Computed values

| Formula | Space group | Method | Remark | Harmonic average of the effective mass of holes over crystal directions [m0] |
|---|---|---|---|---|
| corundum-type indium oxide | R-3c | GGA-PBEsol | doubtful | 3.353 |